Crystal, Symmetry, Case, Functional, Remark, Result, observed
rock-salt InN, -, -1.5% [110] uniaxial strain, hybrid DFT (HSE06), -, D_calc 8.639 g/cm^3; average nearest-neighbour interatomic distance 2.303 Å; min. In–1NN distance 2.303 Å; longest In bond length in the first coordination shell 2.334 Å; mean strain normal to the load axis 0.376 %, "unstrained InN (hexagonal, P63mc): density = 6.88 g/cm³ (298 K)"
orthorhombic TiVWSi6, Fmm2, -, DFT-PBEsol, -, room-temperature resistivity 21.5 uOhm cm, -
cubic TaCr2Mn, F-43m, biaxially strained by +1.2% in the (111) plane, DFT-PBEsol, -, lowest optical-branch frequency at the BZ center (negative for an imaginary mode) 217.1 1/cm, -
hexagonal Ti3Ir2CoAl3, P-62m, -, DFT (r2SCAN), -, DOS within ~0.2 eV of E_F 0.431 states/eV per atom; DOS spin polarization near E_F 12.51 %; largest local magnetic moment (spin contribution) 0.711 μB, -
KLi2P, Fm-3m, -, PET-OMat-S+D3(BJ) (machine-learned potential), without LO-TO splitting, top zone-centre optical mode 300 1/cm, -
tetragonal RhCuAl3, I4mm, lattice parameters set to AgCuAl3 values, DFT-PBEsol, -, theoretical VBM–CBM gap 0.00 eV, -
Tl2H2I3Br, Fmm2, -0.5% biaxial strain in the (001) plane, PET-MAD-S 1.6 (machine-learned potential), -, strain energy E_s 0.149 meV atom⁻¹; mean biaxial stress (tension positive) -0.149 GPa, -
rhombohedral OsTlCl6, R-3m, -, HSE12, -, theoretical VBM–CBM gap 2.46 eV, -